DFT results

## Nb₅S₄ [I4/m, No. 87]
AM05 results
density of states within about 0.2 eV of the Fermi level: 0.540 states/eV per atom

## Hf2NbGa [P4/mmm], (110) surface, 12.1 Å film
BEEF-vdW results
density of states within about 0.2 eV of the Fermi level: 1.157 states/eV per atom

## Ag₅Ga₄ [I4/mmm, No. 139]
HSE results
density of states within about 0.2 eV of the Fermi level: 0.226 states/eV per atom

## MoRuAl [I4mm], (110) surface, 4.2 Å film
DFT-LDA results
density of states within about 0.2 eV of the Fermi level: 0.860 states/eV per atom